Simulation summary

N1 Ni3 Sn1 (Pm3̄m, cubic) by MACE-MPA-0 (machine-learned potential) (remark: without LO-TO splitting) -> top optical phonon 412 cm-1
Ge2 Mg1 O6 Ru1 (C2/m, monoclinic), lattice fixed to that of MgRuPb₂O₆ by r2SCAN meta-GGA (remark: doubtful; without LO-TO splitting) -> top optical phonon 577 cm-1
Al1 As1 In4 P4 (I4̄m2, tetragonal) by PET-OMAD-S (machine-learned potential) (remark: without LO-TO splitting) -> top optical phonon 401 cm-1
As3 K1 Mg4 (R3̄m, rhombohedral) by PET-MAD-S 1.6 (machine-learned potential) (remark: without LO-TO splitting) -> top optical phonon 348 cm-1